First-principles data

CsCl-type TiCo
functional: GGA-PBEsol
net magnetic moment μ: 0.37 μB per atom

Sr2CrNbO6 (C2/m), at 4 GPa
functional: HSE06
remark: not the ground state
net magnetic moment μ: 0.30 μB per atom

ScMnNiPt (F-43m), on the lattice of ScMnRhPt
functional: MS2
net magnetic moment μ: 1.30 μB per atom

CaVZnF6 (P312), +1.2% biaxial strain in the (0001) plane
functional: CAM-B3LYP
net magnetic moment μ: 0.33 μB per atom